Computed values

Q: What does r2SCAN give for Zr₉O₂N₄ (P3̄c1, #165)?
A: The volumetric mass density is 6.97 g/cm^3, the energy above the convex hull of competing phases is 29 meV atom⁻¹, the cohesive energy (E_coh) is 6.90 eV per atom and the N(EF) is 0.37 per eV per atom.

Q: What does HSE06 with spin-orbit coupling where it matters give for LiBaSb (P6₃/mmc, #194)?
A: The CBM effective mass is 0.38 mₑ.

Q: What does r²SCAN+rVV10 give for Nd₉Th (R3̄m, #166)?
A: The V/N is 35 A^3/atom.

Q: What does r2SCAN give for the (1 1 0) surface of Cs₂HgGe (Cmcm, #63)?
A: The surface energy γ is 0.2 J/m².

Task: estimate the r2SCAN result for TaNb2B2 (P4/mbm).
Answer: K0 255 GPa

Task: estimate the B3LYP result for Li₂ZnAl₂(CN₂)₅ (C222, #21).
Answer: calculated smallest direct gap 5.39 eV, volumetric mass density 2.11 g/cm^3 and energy above the convex hull of competing phases 36 meV atom⁻¹

Task: estimate the r²SCAN+rVV10 result for the (011̄2) surface of Bi₂GaAsTe₆ (P3m1, #156).
Answer: surface energy γ 0.4 J/m²

Task: estimate the Boltzmann equation in r²SCAN result for AcRh3O6 (C2/m) (temperature: 300).
Answer: r2SCAN BTE lattice thermal conductivity at room temperature, averaged over x, y and z 21.59 W/(m·K), smallest principal value of the lattice thermal conductivity tensor at room temperature calculated with the r²SCAN functional 7.60 W/(m·K), r2SCAN anisotropy ratio (max/min) of the lattice thermal conductivity κL at room temperature 4.4, mode-averaged phonon linewidth normalized by frequency at room temperature with the r2SCAN meta-GGA 0.7 % and off-diagonal share of the lattice thermal conductivity at room temperature from r2SCAN Boltzmann transport 1.34 %

Task: estimate the HSE06 result for CuAlSi₂P₄ (I4̄, #82).
Answer: calculated smallest direct gap 1.66 eV and volumetric mass density 3.03 g/cm^3

Task: estimate the DD-r²SCANH with spin-orbit coupling result for Al₂WO₆ (P4₂/mnm, #136).
Answer: smallest vertical gap relative to the band gap Eg, both from DD-r2SCANH 0.00 eV

Task: estimate the r²SCAN+U result for CaCuPt₂O₆ (Cmmm, #65).
Answer: volumetric mass density 8.47 g/cm^3 and energy above the convex hull of competing phases -2 meV atom⁻¹

Task: estimate the r2SCAN result for RbScF₃ (R3̄m, #166).
Answer: K0 65 GPa

Task: estimate the r²SCAN+rVV10 result for 2H epsilon-GaSe.
Answer: r2SCAN Boltzmann-transport lattice thermal conductivity κl along the best-conducting direction at room temperature 25.70 W/(m·K)

Task: estimate the strained cells' levels (r²SCAN, without spin-orbit coupling) result for K₃Sb₇O₉S₃ (P6₃, #173).
Answer: hole deformation potential 1.4 eV

Task: estimate the r2SCAN result for Sm₃AgSiSe₃S₄ (P6₃, #173).
Answer: volumetric mass density 5.78 g/cm^3 and energy above the convex hull of competing phases -15 meV atom⁻¹

Task: estimate the r²SCAN+rVV10 result for ordered Na₀.₅Li₁.₅AgSb (P4̄m2, #115).
Answer: net magnetic moment μ 0.0 μB per atom

Q: What does PBEsol give for LaTiN₂ (Pnma, #62)?
A: The formation energy from the elements is -1.6 eV per atom.

Task: estimate the strained cells' levels (r²SCAN, without spin-orbit coupling) result for BiThNSe₂ (P4/nmm, #129) (temperature: 600, bands: hse06, carriers: electrons, doping: 19).
Answer: deformation potential Ξ of the conduction band 4.3 eV

Task: estimate the r2SCAN result for the (1 1 0) surface of BaMgAg₄ (Cmmm, #65).
Answer: surface energy γ 0.6 J/m²

Q: What does PBEsol give for La₈Mg (I4/mmm, #139)?
A: The volumetric mass density is 6.39 g/cm^3, the energy above the convex hull of competing phases is 21 meV atom⁻¹ and the N(EF) is 1.49 per eV per atom.

Q: What does PBEsol give for ScZrN₂ (P6₃/mmc, #194)?
A: The volumetric mass density is 5.96 g/cm^3, the energy above the convex hull of competing phases is 66 meV atom⁻¹ and the N(EF) is 0.39 per eV per atom.

Task: estimate the r2SCAN result for Cs₃Bi₂V₃O₁₂ (R3c, #161).
Answer: formation energy from the elements -2.2 eV per atom

Q: What does r2SCAN give for ordered SnAs₁.₅P₀.₅ (Imm2, #44)?
A: The K0 is 25 GPa.

Task: estimate the r²SCAN+rVV10, for the best-conducting or the mean polarisation result for K₃Mo₂O₇ (I4/mmm, #139).
Answer: lowest plasmon energy ħω_p (highest-conductivity or averaged polarization) 1.50 eV

Task: estimate the r²SCAN+rVV10 result for cubic ZnIn2S4 (Fd-3m) (temperature: 300, grain: 20).
Answer: r2SCAN Boltzmann-transport lattice thermal conductivity κl along the best-conducting direction at room temperature 7.24 W/(m·K), κL (avg., isotopically pure, 300 K, r2SCAN-BTE) 7.28 W/(m·K), τ_4ph⁻¹/τ_tot⁻¹ for heat-carrying modes (r2SCAN-BTE, T = 300 K) 9.8 %, MFP below which phonons contribute 50% of κ_lat at room temperature (r²SCAN, BTE) 163.0 nm, κ_lat along the a axis at room temperature from the phonon Boltzmann equation in r2SCAN 7.24 W/(m·K) and lattice contribution to the thermal conductivity along b at room temperature (Boltzmann transport, r2SCAN meta-GGA) 7.24 W/(m·K)

Q: What does HSE06 give for K₂NaGaH₂F₄ (I4/mmm, #139)?
A: The calculated smallest direct gap is 6.94 eV and the calculated Eg^SOC is 6.94 eV.

Q: What does r2SCAN give for the (101̄7) surface of ordered Hf₀.₅Ti₁.₅NbMo (R3m, #160)?
A: The surface energy γ is 2.3 J/m².

Task: estimate the HSE06 result for wurtzite InN (P63mc).
Answer: calculated smallest direct gap 0.67 eV and calculated Eg^SOC 0.67 eV
Measurements on it find a band gap of 0.69 eV (wurtzite, 298 K) and a band gap of 0.7 eV (approximate).

Task: estimate the Boltzmann equation in r²SCAN result for MgCo₂O₄ (Pnma, #62).
Answer: off-diagonal share of the lattice thermal conductivity at room temperature from r2SCAN Boltzmann transport 4.60 %, ratio of κL in the most conductive direction to that in the least conductive at room temperature (Boltzmann transport, r²SCAN) 3.99, lattice thermal conductivity along the least conductive direction at room temperature (BTE, r2SCAN) 6.50 W/(m·K), mean relative phonon linewidth at room temperature (BTE, r2SCAN) 1.18 % and r2SCAN BTE lattice thermal conductivity at room temperature, averaged over x, y and z 14.00 W/(m·K)

Q: What does r2SCAN give for Li₂MgHf₆Zr₃N₁₂ (P3̄m1, #164)?
A: The volumetric mass density is 9.53 g/cm^3, the energy above the convex hull of competing phases is 17 meV atom⁻¹, the cohesive energy (E_coh) is 6.71 eV per atom and the N(EF) is 0.13 per eV per atom.

Q: What does r2SCAN give for Zr₃B₃N (R3̄m, #166)?
A: The net magnetic moment μ is 0.0 μB per atom.

Task: estimate the phonons alone in r²SCAN, at 300 K result for β-Nb₂C.
Answer: conduction-electron mean free path at room temperature calculated with r2SCAN plus any correction for spin-orbit interaction 5.7 nm and electron-phonon resistivity ρe-ph at room temperature 37.78 uOhm cm
As measured, Nb2C (hcp, P63/mmc) has a resistivity of 65 μΩ cm (298 K).